First-principles data

Q: What does HSE give for the point defect Ti_Mg in rock-salt MgO (M_tot = 0 μ_B at q = +2, M_tot = 1 μ_B at q = +1) (remark: the carrier changes its orbital on the way; such barriers missed their lab check, and real ones can be far lower)?
A: The Marcus activation energy for electron capture by the defect in charge state +2 is 0.91 eV, the ΔE_b for hole capture, q = +1 (classical, from potential energy curves along the configuration coordinate) is 0.68 eV and the Marcus-theory energy barrier to hole capture, initial charge +1 is 0.60 eV.

Q: What does DD-r2SCAN give for the V_O–Al_Y pair in cubic Y2O3 (space group Ia-3) (ground-state configuration in each charge state) (remark: its two charges lie on unlike sites or axes; not checked against measurements)?
A: The (+1/0) donor level above the valence band is 5.34 eV, the shift per unit pressure of the (+1/0) defect level measured from the valence band edge, E_T − E_V is 39 meV/GPa and the d(E_C − E_T)/dp, +1/0 level is -9 meV/GPa.